First-principles data

TlCoB2O6 (R-3, #148), point defect Mn_{Co}, 1 in 4 / r2SCAN+rVV10 (remark: doubtful: the cells may be in different spin or electronic states, so their differences needn't come from the stated change) / total spin magnetic moment of the cell 14 Bohr magnetons / highest spin magnetic moment among all atomic sites 2.975 Bohr magnetons
NaLiTe (P-62m), As substituting for Te (next to 6 Li and 3 Na), 1 in 9 / DFT-LDA (remark: doubtful) / total spin magnetic moment of the cell 0.194 Bohr magnetons / highest spin magnetic moment among all atomic sites 0.035 Bohr magnetons